When ordered ZnS0.6Te0.4 [C2] (+1.5% strain applied along the [010] axis) is calculated with HSE06, the longest Zn–X distance (X = first-shell neighbor) is 2.641 Å and the average transverse strain is -0.530 %.

We ran MACE-MPA-0 (machine-learned potential) on Mg4ZnCdS6 [C2/m] (remark: without LO-TO splitting) and found that its highest Γ-point phonon frequency is 366 cm⁻¹.